According to r²SCAN, HoCu4Ag (F-43m) has a colour CIELAB (L*) of 82, a colour CIELAB (a*) of -5, a colour CIELAB (b*) of 7 and a colour CIELAB (C*) of 8.